Computed values

We ran SevenNet-0+D3(BJ) (machine-learned potential) on Al4CI6O (space group R3m) and found that its formation energy from the elements is -0.5 eV/atom.

We ran HSE on AsK2PSi (space group Ima2) and found that its formation energy from the elements is -0.5 eV/atom.

When BaIrK2O4 (space group I-4m2) is calculated with SCAN (remark: doubtful: it includes the strain energy of another functional's geometry), the formation energy from the elements is -1.8 eV/atom.

We ran HSE on AgAl5CuRh (space group P3m1) (remark: doubtful: it includes the strain energy of another functional's geometry) and found that its formation energy from the elements is -0.4 eV/atom.

We ran r2SCAN+D3(BJ) on C6H6Br2N2O (space group P-1) and found that its formation energy from the elements is -0.3 eV/atom.

We ran BLYP on La2PdCuSb2O2 (space group P-4m2) (remark: doubtful: it includes the strain energy of another functional's geometry) and found that its formation energy from the elements is -1.8 eV/atom.

We ran PBEsol+D3(BJ) on Au2MgS3SeSi (space group Cm) (remark: doubtful: it includes the strain energy of another functional's geometry) and found that its formation energy from the elements is -0.5 eV/atom.

When Ge2S3Se3Zr (space group Cm) is calculated with r2SCAN+D3(BJ), the formation energy from the elements is -0.7 eV/atom.

We ran MS-PBEl on S2Se4SnZr2 (space group P3m1) (remark: doubtful: it includes the strain energy of another functional's geometry) and found that its formation energy from the elements is -1.0 eV/atom.

When Heusler AlRu2Ti (space group Fm-3m) is calculated with RPA@PBEsol (remark: doubtful: it includes the strain energy of another functional's geometry), the formation energy from the elements is -0.7 eV/atom.

When Mo4Nb2W (space group R3m) is calculated with SOGGA (remark: doubtful: it includes the strain energy of another functional's geometry), the formation energy from the elements is 0.4 eV/atom.

When C14H10N4S4 (space group C2/m) is calculated with DFT-LDA (remark: doubtful: it includes the strain energy of another functional's geometry), the formation energy from the elements is 0.0 eV/atom.

When AlGaSb2 (space group Pmm2) is calculated with PET-OMAD-S (machine-learned potential), the formation energy from the elements is -0.1 eV/atom.

We ran r²SCAN on AsF6Tl (space group R-3) and found that its formation energy from the elements is -2.0 eV/atom.

When Ti4Ag3Au5 (space group I4mm) (I4mm order with 60% unlike pairs) is calculated with TPSS (remark: doubtful: it includes the strain energy of another functional's geometry), the formation energy from the elements is -0.2 eV/atom.

We ran HSE on La2ZnPtO6 (space group R-3) (remark: doubtful: it includes the strain energy of another functional's geometry) and found that its formation energy from the elements is -2.3 eV/atom.